Calculated properties

According to HSE06 on r²SCAN geometries, an O atom (bonded to 2 In and 1 Zn at 1.95 to 2.13 Å) in InGaZnO4 (amorphous, quench rate = 270 K/ps) (quenched structure 5, no defects) (remark: such values missed their lab check; a learned potential made the glass) has a quadrupole coupling C_Q of ¹⁷O of 5.54 MHz.
At the RPBE-D3//r²SCAN+rVV10 level, PhSH adsorbed on α-cristobalite SiO2(101) with 4.9 single silanols per nm² (adsorbed as the whole molecule, 0.61 per square nanometre) (remark: the same calculation in r2SCAN+rVV10 missed its lab check) shows an adsorption energy (negative if bound) of -0.67 eV.